Computed values

r²SCAN+rVV10 predicts that Cs3 F1 I2 [#63] has a mean Bader basin volume (Cs) of 40.0 Å³, a mean Bader basin volume (I) of 58.2 Å³ and a mean Bader basin volume (F) of 19.7 Å³.
DFT-r2SCAN predicts that Rh1 Sb2 Ti5 [#140] has a mean Bader basin volume (Ti) of 12.4 Å³, a mean Bader basin volume (Rh) of 22.3 Å³ and a mean Bader basin volume (Sb) of 29.4 Å³.
r²SCAN+rVV10 predicts that C4H8N10O6 [P-1] has a mean Bader basin volume (C) of 7.5 Å³, a mean Bader basin volume (H) of 2.7 Å³, a mean Bader basin volume (O) of 14.8 Å³ and a mean Bader basin volume (N) of 11.9 Å³.
r²SCAN+U gives Ce1 K3 La2 O6 [#12] a mean Bader basin volume (K) of 20.0 Å³, a mean Bader basin volume (La) of 19.4 Å³, a mean Bader basin volume (Ce) of 18.7 Å³ and a mean Bader basin volume (O) of 17.2 Å³.
r²SCAN+rVV10 predicts that Cl4 Tl1 [#12] has a mean Bader basin volume (Tl) of 17.6 Å³ and a mean Bader basin volume (Cl) of 30.7 Å³.
DFT-r2SCAN predicts that Al1 C2 Mn4 Si1 [#187] has a mean Bader basin volume (Mn) of 10.1 Å³, a mean Bader basin volume (Al) of 13.3 Å³, a mean Bader basin volume (Si) of 15.0 Å³ and a mean Bader basin volume (C) of 9.0 Å³.
DFT-r2SCAN gives F4 In2 Tl1 [#1] a mean Bader basin volume (Tl) of 28.3 Å³, a mean Bader basin volume (In) of 22.0 Å³ and a mean Bader basin volume (F) of 15.0 Å³.
DFT-r2SCAN predicts that Sr6Pd2O [P21/c] has a mean Bader basin volume (Sr) of 26.2 Å³, a mean Bader basin volume (Pd) of 56.5 Å³ and a mean Bader basin volume (O) of 18.5 Å³.
DFT-r2SCAN gives Ag1 Rh1 Sc2 [#123] a mean Bader basin volume (Sc) of 11.0 Å³, a mean Bader basin volume (Rh) of 26.2 Å³ and a mean Bader basin volume (Ag) of 24.1 Å³.
DFT-r2SCAN gives B2 Co1 Cr2 [#71] a mean Bader basin volume (Cr) of 8.9 Å³, a mean Bader basin volume (Co) of 10.3 Å³ and a mean Bader basin volume (B) of 8.0 Å³.
DFT-r2SCAN predicts that Ba1 Ga2 Ir1 Mg1 [#123] has a mean Bader basin volume (Ba) of 29.5 Å³, a mean Bader basin volume (Mg) of 9.0 Å³, a mean Bader basin volume (Ir) of 35.3 Å³ and a mean Bader basin volume (Ga) of 22.3 Å³.
DFT-r2SCAN gives Eu2As6O11 [P1] a mean Bader basin volume (Eu) of 18.2 Å³, a mean Bader basin volume (As) of 17.2 Å³ and a mean Bader basin volume (O) of 14.1 Å³.